Computed values

cubic Zn₄C in Pm-3m, cubic
functional: DFT (PBEsol)
bulk modulus: 94 GPa

orthorhombic WTaAs₂ in Imm2, orthorhombic
functional: r2SCAN meta-GGA
bulk modulus: 199 GPa

tetragonal V₃Cr in P4/nmm, tetragonal
functional: r2SCAN meta-GGA
bulk modulus: 212 GPa

Ga4As3Sb in P-4m2
functional: PET-OMAD-S (machine-learned potential)
bulk modulus: 58 GPa